## LiFePO4 (lithium iron phosphate) (space group Pnma, No. 62)
r2SCAN+rVV10, with HSE06's ε∞ results
static dielectric constant: 8.0

## BaZnF4 (space group Cmc21)
DFT-LDA results
static dielectric constant: 12.1

## hexagonal zinc sulfide
B3LYP results
static dielectric constant: 8.8
expt.: ZnS (phase not stated): static permittivity 8

## cubic barium zirconate
r2SCAN+rVV10 results
static dielectric constant: 49.9
expt.: static permittivity 43 (cubic perovskite)